Simulation summary

compound & case & theory & remark & result \\
\hline
clean tungsten (110) surface & reaction [Cl]* + Hf(NMe2)4 → NMe2* + [Cl]Hf(NMe2)3 (Hf(NMe2)4 = tetrakis(dimethylamido)hafnium) at a full inhibitor layer of dichlorodimethylsilane (bound by SiMe2Cl2 → SiC2H6* + 2 Cl*; 2.0 per nm²), 1.48 nm² slab cell, gas phase at 10 Pa & transition-state theory on r2SCAN+rVV10 & not checked against measurements; from a constrained structure, not a true saddle; with estimated vibrations & log10(A / s⁻¹) for the reaction from the adsorbed state at 250 °C 8.5; log10 of the first-order rate constant for reaction of the adsorbed species, in s⁻¹, at 250 °C 1.5 \\
amorphous HfO2 with 6.7 OH per nm² & reaction HfCl4 → HfCl3* + Cl* at a full inhibitor layer of methanethiol (bound by MeSH + OH* → CH3S* + H2O; 3.3 per nm²), 1.19 nm² cell, gas at 10 Pa & transition-state theory on r2SCAN+rVV10 & not checked against measurements; from a constrained structure, not a true saddle; one patch of a glass that a learned potential made; the constraint may raise the top; with estimated vibrations & log10(A / s⁻¹) for the reaction from the adsorbed state at 250 °C 12.2; log10 of the first-order rate constant for reaction of the adsorbed species, in s⁻¹, at 250 °C 4.1 \\
bare TiN(100) & reaction [C6H6N]* + Ru(cymene)(chd) → [C6H6N]Ru(cymene)* + chd (Ru(cymene)(chd) = (1,3-cyclohexadiene)(p-cymene)ruthenium) at a full inhibitor layer of aniline (bound by aniline → C6H6N* + ½ H2; 4.5 per nm²), 1.78 nm² cell, gas at 10 Pa & transition-state theory on r2SCAN+rVV10 & not checked against measurements; from a constrained structure, not a true saddle; with estimated vibrations & log10(A / s⁻¹) for the reaction from the adsorbed state at 250 °C 12.6; log10 of the first-order rate constant for reaction of the adsorbed species, in s⁻¹, at 250 °C -48.4 \\
clean copper (111) surface & reaction Si2Cl6 → Si2Cl5* + Cl* at a full inhibitor layer of aniline (bound by aniline → C6H6N* + ½ H2; 5.4 per nm²), less one molecule per cell,, 1.48 nm² slab cell, gas phase at 10 Pa & transition-state theory on r2SCAN+rVV10 & not checked against measurements; an unconfirmed saddle; the inhibitors move aside, over an unknown barrier; with estimated vibrations & log10(A / s⁻¹) for the reaction from the adsorbed state at 400 °C 13.0; log10 of the first-order rate constant for reaction of the adsorbed species, in s⁻¹, at 400 °C -4.1 \\
clean ruthenium (0001) surface & reaction [C6H6N]* + HfCp2Me2 → Me* + [C6H6N]Hf(C5H5)2Me* (HfCp2Me2 = bis(cyclopentadienyl)dimethylhafnium) at a full inhibitor layer of aniline (bound by aniline → C6H6N* + ½ H2; 1.9 per nm²), less one molecule per cell,, 1.57 nm² slab cell, gas phase at 10 Pa & transition-state theory on r2SCAN+rVV10 & not checked against measurements; from a constrained structure, not a true saddle; with estimated vibrations & log10(A / s⁻¹) for the reaction from the adsorbed state at 250 °C 13.1; log10 of the first-order rate constant for reaction of the adsorbed species, in s⁻¹, at 250 °C 4.8 \\